Computed values

At the a learned potential, on a structure that it relaxed and DFT didn't level, C2 Cl2 Zr3 in P3̄m1 (partner: Cu(111), face: (0 0 1)) shows a Wad on Cu(111) (MLIP energies and geometry, not DFT-relaxed) of 0.34 J/m2 and a wetting ratio Wad/2γ with Cu(111) (ML potential at its own optimized geometry, not DFT-optimized) of 0.10. At the a learned potential, on a structure that it relaxed and DFT didn't level, Mg4Cu20CdZn15 in R-3m (partner: Cu(111), face: (1 1 0)) shows a Wad on Cu(111) (MLIP energies and geometry, not DFT-relaxed) of 2.96 J/m2.